Computed values

As2O7SrZn (P21/c) was studied in HSE06, where its calculated least direct gap equals 5.17 eV, its density equals 4.47 g/cm³ and its energy above competing phases equals 8 meV/atom.